Crystal; Functional; Remark; Result
Al₂O₃ with a CrIr metal gate; r²SCAN with HSE06 band edges; "a learned potential made the glass; doubtful"; p-type Schottky barrier height 3.879 eV
Si₃N₂O₃/Si(001) heterojunction; r²SCAN with dielectric-dependent hybrid r²SCAN band edges; this method missed its lab check; "hole barrier height 3.87 eV; IPE barrier Φ_e 3.80 eV"